DFT results

ordered W0.25Mo0.75Te2 (P-6m2), Va_Te^{0} defect (site 4 of 4), 36-atom cell; rev-vdW-DF2; mean radial shift ⟨Δr⟩ of the defect's first neighbours (negative if inward): -0.235 Å; maximum host-atom displacement: 0.272 Å
LiNbO3-type zinc metagermanate, Va_Zn^{0} defect, 40-atom cell; PBEsol; mean radial shift ⟨Δr⟩ of the defect's first neighbours (negative if inward): 0.075 Å; maximum host-atom displacement: 0.120 Å